Simulation summary

compound & symmetry & method & remark & calculated E$_{g}$ [eV] & experiment \\
\hline
TiSn$_{3}$O$_{5}$ & Pmc2$_{1}$ & G0W0 with spin-orbit coupling & - & 2.73 & - \\
Tm$_{7}$P$_{3}$S$_{6}$ & P$\bar{3}$1m & HSE06 hybrid DFT & 4f levels left out & 1.03 & - \\
Gd$_{8}$AgGa$_{7}$O$_{24}$ & P2$_{1}$/m & HSE06 hybrid DFT & - & 1.01 & - \\
SrSnF$_{6}$ & R$\bar{3}$ & DD-r2SCANH with spin-orbit coupling & - & 11.01 & - \\
LiGdHg16Be2Se20 & P-4 & HSE06 hybrid DFT & - & 0.79 & - \\
Sc$_{2}$O$_{2}$Te & P2$_{1}$/m & G0W0 with spin-orbit coupling & - & 2.35 & - \\
W$_{3}$Ni$_{4}$Pt$_{2}$ & C2/m & r2SCAN meta-GGA & - & 0.00 & - \\
InAgGeS4 & #33 & HSE06 hybrid DFT & - & 2.33 & - \\
AgCu$_{2}$PSe$_{4}$ & I$\bar{4}$2m & HSE06 hybrid DFT & - & 1.25 & - \\
DyPaO$_{4}$ & I4$_{1}$/a & HSE06 hybrid DFT & 4f levels left out & 4.76 & - \\
SrAl$_{2}$ThO$_{6}$ & I4/mmm & DD-RSH-CAM with spin-orbit coupling & - & 7.09 & - \\
W$_{2}$ReSi$_{6}$ & C222 & r2SCAN meta-GGA & - & 0.00 & - \\
pseudobrookite-type Sc$_{2}$TiO$_{5}$ & - & HSE06 hybrid DFT & - & 4.92 & - \\
boron oxide & P$\bar{4}$ & r2SCANh & - & 7.30 & B2O3 (amorphous): optical gap 7.2 eV (UV absorption edge) \\
MgBeGaF$_{7}$ & P2$_{1}$3 & HSE06 hybrid DFT & - & 8.87 & - \\
Sn3Ge3N8 & R-3m & DD-r2SCANH with spin-orbit coupling & - & 1.94 & - \\